{"compound": "IrPdGe", "space_group": "P4/nmm", "system": "(100) surface, 9.6 Å film", "method": "r2SCAN", "mean distance to the nearest neighbour [Å]": 2.440, "distance between the film's outermost nuclei [Å]": 8.003, "shortest distance between two atoms [Å]": 2.382}